Calculated properties

Task: estimate the PBE0@PBE result for a (100) slab of K2PtH4 (#139) (11.4 Å thick layer).
Answer: electron affinity (EA) 1.76 eV

Q: What does DFT (r2SCAN) give for a (110) slab of zinc blende indium mononitride (14.1 Å thick layer)?
A: The electron affinity (EA) is 4.87 eV.
As measured, InN (P63mc) has an electron affinity of 5.8 eV (approximate).

Task: estimate the HSE06@PBE result for a (110) slab of sphalerite-type cadmium(II) selenide (8.6 Å thick layer).
Answer: electron affinity (EA) 4.10 eV
In the lab, CdSe (hexagonal, P63mc) shows an electron affinity of 4.95 eV.

Q: What does DFT (PBEsol) give for the (010) surface of Li2PdO2 (Immm) (5.7 Å film)?
A: The electron affinity (EA) is 3.07 eV.